Computed values

* NiCu3Sr2As4 in #21: DFT-PBE energy of formation -0.55 eV/atom
* In4PN3 in #215: PET-MAD-S 1.6 (machine-learned potential) energy of formation -0.06 eV/atom